SnBeSeTe (P6_3mc) by M06-SX -> calculated electronic band gap 0.76 eV
Fr3TeS (P-6) by GGA-PBEsol -> V/N 46.5 Å^3/atom